Simulation summary

Calculations on an adatom of Ga on free-standing monolayer 2H-MoS2 with dielectric-dependent range-separated hybrid r2SCAN yield a stable charge state at midgap Fermi level of 1 e, a largest stable q (signed) of 1 e and a minimum stable charge state of 0.00 e.
Calculations on Sn on B's site beside O on N's site in free-standing monolayer h-BN with rev-vdW-DF2 yield a stable charge state at midgap Fermi level of 0.00 e.
With r2SCAN+rVV10, we obtain for substitutional Mo at the W site in a freestanding 2H-WSe2 monolayer under a tensile biaxial strain of 2% a stable charge state at midgap Fermi level of 0.00 e.